Simulation summary

## three-step thermal ALD of PtSi (Pt(CH2CHCH2)2/SiHCl3/H2) on the Si termination of PtSi(011) (axis convention b < a < c), doses: 10 Pa for 2 s then 100 Pa for 10 s then 100 Pa for 10 s, with 5 s purges
a mean-field microkinetic model on r2SCAN+rVV10//rev-vdW-DF2 (worse than guessing on published processes) results
remark: this model missed its lab check; growth from the precursor alone may be false; the model has no sink for the precursor's carbon, so any that stays limits growth; saturation is unsure, as dense layers rebuild the surface; no growth of PtSi, with solid C favoured; that may be false, as this functional puts deposition too far uphill; not yet steady
net Pt growth per cycle (200 °C): 0.00 atoms/nm²
net Si growth per cycle (200 °C): 0.00 atoms/nm²